Simulation summary

CuMn₂O₄ (copper manganite) (#227), parallel spin alignment | AM05 | density of states N(E) averaged over approximately E_F ± 0.4 eV: 0.420 states/eV per atom | spin polarization near E_F: -81.70 % | largest atomic spin magnetic moment: 2.265 μB
TiCuAgF₈ (#156), at a pressure of 4 GPa | BEEF-vdW (remark: doubtful) | density of states N(E) averaged over approximately E_F ± 0.4 eV: 0.528 states/eV per atom | largest atomic spin magnetic moment: 0.329 μB
CrWRh₁₀ (#8) | GGA-PBEsol | density of states N(E) averaged over approximately E_F ± 0.4 eV: 1.101 states/eV per atom
InAl₅N₅Sb (#8) | GGA-PBEsol | density of states N(E) averaged over approximately E_F ± 0.4 eV: 0.129 states/eV per atom
W₃C (tritungsten carbide) (#62) | r²SCAN+rVV10 | density of states N(E) averaged over approximately E_F ± 0.4 eV: 0.391 states/eV per atom
Ni₅Si (#65), spin-paired calculation | r²SCAN | density of states N(E) averaged over approximately E_F ± 0.4 eV: 1.138 states/eV per atom | ΔE relative to the ferromagnetic (FM) start: 16.54 meV per Ni atom
CdIn₃Ir₄Rh₄Al₄ (#215) | optB88-vdW | density of states N(E) averaged over approximately E_F ± 0.4 eV: 0.358 states/eV per atom
Ti5Co6Ni (Immm), +0.75% shear strain between [010] and [100] | OFR2 | density of states N(E) averaged over approximately E_F ± 0.4 eV: 0.787 states/eV per atom
VCo₃ (#194) | r²SCAN+rVV10 | density of states N(E) averaged over approximately E_F ± 0.4 eV: 0.803 states/eV per atom
Ga₂Al₄N₃As₃ (#8) | HSE | density of states N(E) averaged over approximately E_F ± 0.4 eV: 0.048 states/eV per atom
HfPd₉Sn₂ (#123) | BEEF-vdW | density of states N(E) averaged over approximately E_F ± 0.4 eV: 0.258 states/eV per atom
NbW₂Mo₈ (#12), biaxially strained by -2.4% in the (010) plane | HSE03 | density of states N(E) averaged over approximately E_F ± 0.4 eV: 0.431 states/eV per atom | E_strained − E_unstrained: 34.64 meV/atom | average in-plane stress (tensile positive): -15.16 GPa
lacunar spinel Ti₄GaS₈ | r²SCAN | density of states N(E) averaged over approximately E_F ± 0.4 eV: 0.642 states/eV per atom | shear modulus (VRH average): 35.72 GPa | Hill-averaged Young's modulus: 91.44 GPa | elastic constant C11: 112.8 GPa | elastic constant C12: 47.55 GPa | elastic constant C44: 37.94 GPa
Fe₉Al₂Ga (#12), C2/m configuration | SOGGA | density of states N(E) averaged over approximately E_F ± 0.4 eV: 1.008 states/eV per atom | spin polarization near E_F: -24.07 % | largest atomic spin magnetic moment: 2.342 μB
NbFePd₄ (#65) | r²SCAN | density of states N(E) averaged over approximately E_F ± 0.4 eV: 0.601 states/eV per atom | largest atomic spin magnetic moment: 2.895 μB
ScTi₂B₆ (#191) | GGA-PBEsol | density of states N(E) averaged over approximately E_F ± 0.4 eV: 0.197 states/eV per atom | shear modulus (VRH average): 252.6 GPa | Hill-averaged Young's modulus: 561.9 GPa | elastic constant C11: 632.3 GPa | elastic constant C12: 55.63 GPa | elastic constant C13: 94.35 GPa